Computed values

At the harmonic transition-state theory on rev-vdW-DF2 level, the reaction MoCp(CO)* → Mo(CO)* + (Cp)* on Mo(110) (remark: this method missed its lab check on barriers) shows a base-10 logarithm of the per-site reverse rate constant in s⁻¹ at 300 °C and unit coverages of 6.9.

According to harmonic transition-state theory on RPBE//rev-vdW-DF2, Cl loss from Si2Cl6* to give SiCl2SiCl3* and Cl* on the Si-terminated (112) facet of tetragonal-phase MoSi2 already carrying 9.7 O adatoms per nm² (1.24 nm² cell) (remark: the surface itself rearranges; the layer rearranges into a lower form than its reference; the layer has a lower arrangement that the search missed; counts from the reactant's rearranged layer; the search may have missed a lower arrangement of the layer; may include a further rebuilding of the surface; the barrier may be too low, as DFT didn't follow the whole path) has a base-10 logarithm of the per-site reverse rate constant in s⁻¹ at 300 °C and unit coverages of -4.2.